With r2SCAN meta-GGA, we obtain for Ru at the Σ3 (111)[1-10] symmetric tilt grain boundary in fcc Ir (most stable site, one solute atom per 0.77 nm²) a shortest Ru-Ir distance from the solute of 2.71 Å, a Bader partial charge of the Ru impurity atom of 0.36 e and a V_Vor(Ru solute) of 14.1 Å^3.
Calculations on the reaction Si2H6* → 2 SiH3* on Ru/Si-terminated CsCl-type RuSi(110) precovered with 2.1 tmm per nm² (0.97 nm² cell, tmm: trimethylenemethane) with RPBE//rev-vdW-DF2 (remark: an adsorbate has partly split; it may split as it lands) yield an activation energy (E_a) relative to the adsorbed reactant state of 0.87 eV.
Calculations on H in-diffusion at Al/Ru-terminated RuAl(110) (1.3 × 10¹⁴ H atoms/cm², from the preferred adsorption site to the preferred site up to 2.15 Å below the surface, tunneling not included) with BEEF-vdW + harmonic transition-state theory on rescaled rev-vdW-DF2 geometries and vibrations (remark: not checked against measurements) yield a log₁₀(k/s⁻¹) at 200 °C of 1.5, a log₁₀(k/s⁻¹) at 300 °C of 3.6 and a log₁₀(k/s⁻¹) at 400 °C of 5.0.
With PBEsol + Kubo-Greenwood, we obtain for randomly placed Ag atoms on Al sites in NiAl (Pm-3m) (2.8 per 100 lattice sites, or 6% of the Al sites, atoms at rest, averaged over directions) a residual resistivity ρ_0 of 5.6 μΩ cm and a concentration-normalised residual resistivity of the defects of 2.0 μΩ cm per % of sites.